DFT results

[PBEsol] VO2(R), (001) slab, 4.3 Å thick: total magnetic moment per atom = 0.1 μB/atom
[LDA] MnSiSb2(11-20) surface [P3m1, No. 156], 4.0 Å thick: total magnetic moment per atom = 0.8 μB/atom
[PBEsol] BaMn2P2(101) surface [I4/mmm, No. 139], 3.6 Å thick: total magnetic moment per atom = 1.2 μB/atom
[LDA] Cu2Sb-type MnAlGe(100) surface, 9.6 Å thick: total magnetic moment per atom = 0.8 μB/atom
[PBE] MoMn [Cmmm], (010) surface, 8.5 Å film: total magnetic moment per atom = 0.8 μB/atom
[revPBE] Ta3Co3Ge2Si [P-62m, No. 189]: total magnetic moment per atom = 0.1 μB/atom
[PBEsol] NiFe [R-3m], (10-10) surface, 5.7 Å film: total magnetic moment per atom = 1.7 μB/atom
[revTPSS] In2NbVO6 [R-3, No. 148]: total magnetic moment per atom = 0.2 μB/atom
[PBEsol] γ′-TiCo3: total magnetic moment per atom = 0.6 μB/atom
[PBEsol] bcc Fe(001) surface, 5.7 Å thick: total magnetic moment per atom = 2.7 μB/atom
[PBE] Co [Fm-3m], (111) surface, 12.0 Å film: total magnetic moment per atom = 1.6 μB/atom
[PBE] Mn3Zn2Al [P4/mmm, No. 123]: total magnetic moment per atom = 1.4 μB/atom
[PBE] CsCrP2Te7 [C2]: total magnetic moment per atom = 0.3 μB/atom
[PBE] Rb2LiFeF6 [P-3m1], (11-20) surface, 9.1 Å film: total magnetic moment per atom = 0.5 μB/atom
[r2SCAN] B2 CoTi(110) surface, 8.4 Å thick (remark: doubtful): total magnetic moment per atom = 0.1 μB/atom
[HSEsol] Fe6AlAsN2 [I-42m, No. 121]: total magnetic moment per atom = 0.6 μB/atom
[PBEsol] MnFeAl2Sn2(001) surface [P-4m2, No. 115], 6.0 Å thick: total magnetic moment per atom = 0.5 μB/atom
[LDA] TiVTe4 [P2/m, No. 10], nanosheet, 2 monolayers: total magnetic moment per atom = 0.1 μB/atom
[PBEsol] MnFeNi(100) surface [I4mm, No. 107], 6.1 Å thick (remark: doubtful): total magnetic moment per atom = 1.2 μB/atom
[PBEsol] Ni, (110) surface slab, approx. thickness 7 Å, Pt instead of the outermost Ni: total magnetic moment per atom = 0.6 μB/atom
[revPBE] Ru2Ir, (0001) surface slab, parent-cubic {111} orientation, thickness of about 13 Å, with replacement of the outermost ruthenium by iron: total magnetic moment per atom = 0.9 μB/atom
[PBE] PbRuO3 [I4/mcm, No. 140]: total magnetic moment per atom = 0.3 μB/atom
[PBEsol] ε-FeSi [P213], (001) surface, 6.6 Å film: total magnetic moment per atom = 0.3 μB/atom
[r2SCAN+rVV10] B2 VFe(110) surface, 4.0 Å thick (remark: doubtful): total magnetic moment per atom = 0.1 μB/atom